Computed values

formula	symmetry	case	theory	remark	result
ScInGa₂O₆	Cm, No. 8	-	DFT-PBEsol	doubtful	hole mass (harmonic mean over directions) 1.200 m_e
Ni₃Fe	I4/mmm, No. 139	Fe-site Zn, Zn doping level: 20%	DFT-PBE	-	density of states within about 0.4 eV of the Fermi level 1.030 states/eV per atom; spin polarisation near the Fermi level -55.33 %; net spin moment of the cell 19.41 μB; largest spin moment on one atom 2.800 μB